Computed values

| Crystal | Case | Functional | Remark | Lowest segregation energy, referenced to a substitutional site in bulk Ir (negative values favour segregation) [eV] |
|---|---|---|---|---|
| W at the Σ5 (001) twist GB in fcc Ir | Γ = 1/0.74 atoms/nm² | r²SCAN | this method missed its lab check | -0.21 |